Simulation summary

Within DFT (PBEsol), KRbSn2O3 [R-3m] is found to have a calculated band-gap energy of 1.06 eV.

Within DFT (r2SCAN), a neutral In vacancy (site 2 of 2) in Sc3In2AlN6 [P4mm] (48-atom cell, from the pure elements) is found to have an E_f of 4.83 eV.